DFT results

We ran r2SCAN on CdAl4SbAsP2Se [Pm] (remark: doubtful) and found that its electron effective mass is 0.34 m_e.
When a nanosheet of Cr2MnO8 [No. 147] (1 monolayer) is calculated with r2SCAN+rVV10, the electron effective mass is 2.44 m_e.
When ZnLiRbO2 [No. 12] is calculated with HSE03, the electron effective mass is 0.36 m_e.
When PdRb2Br3I [No. 38] is calculated with rMGGAC, the electron effective mass is 1.01 m_e.